Calculated properties

| Compound | Symmetry | Case | Functional | Volume [Å³/atom] |
|---|---|---|---|---|
| Cu2GeS2Se | Imm2, #44 | +1% (001) biaxial strain | PBEsol | 19 |